{"compound": "tetragonal Cs2SnCl2At2", "space_group": "I4/mmm", "method": "PET-MAD-S 1.6 (machine-learned potential)", "lowest optical phonon at the zone centre (negative if imaginary) [cm⁻¹]": -42.12}
{"compound": "HfCdGa2", "space_group": "P4/mmm", "method": "r2SCAN", "lowest optical phonon at the zone centre (negative if imaginary) [cm⁻¹]": 100.4}
{"compound": "tetragonal Ba2Cu2STeF2", "space_group": "P4mm", "method": "PET-MAD-S 1.6 (machine-learned potential)", "lowest optical phonon at the zone centre (negative if imaginary) [cm⁻¹]": 31.44}
{"compound": "orthorhombic ordered In0.875Al0.125N", "space_group": "Amm2", "method": "PBEsol", "lowest optical phonon at the zone centre (negative if imaginary) [cm⁻¹]": 79.29}